Computed values

With r2SCAN+D3(BJ), we obtain for an ultrathin sheet of orthorhombic GaSBr (Pmn2_1) (1L) a ΔE_f of -1.0 eV atom⁻¹.
Calculations on trigonal cobalt(II) fluorosulfate (P-3) with rVV10 yield a ΔE_f of -1.4 eV atom⁻¹.
With optB88-vdW, we obtain for trigonal ordered CaCu2Si0.5Ge0.5 (P-3m1) (remark: doubtful: it includes the strain energy of another functional's geometry) a ΔE_f of -0.3 eV atom⁻¹.
With PBEsol, we obtain for Cs4Ba2Cl4IBr3 (Amm2) a ΔE_f of -2.1 eV atom⁻¹.
With rMS-RPBEl, we obtain for tetragonal CaCo2B2N (I4/mmm) (remark: doubtful: it includes the strain energy of another functional's geometry) a ΔE_f of -0.5 eV atom⁻¹.
With PBEsol, we obtain for monoclinic InAl5Sb5As (Pm) a ΔE_f of -0.1 eV atom⁻¹.
Calculations on orthorhombic CsRbAuP (Ama2) with BLYP yield a ΔE_f of -0.6 eV atom⁻¹.
With r2SCAN+rVV10, we obtain for trigonal NaSrRhF6 (P312) a ΔE_f of -2.9 eV atom⁻¹.